DFT results

According to LDA, Zn4SbP3I4 in Cm has an alloy formation enthalpy from the Cmcm parent compounds ZnSbI and ZnPI of 0.241 meV per atom.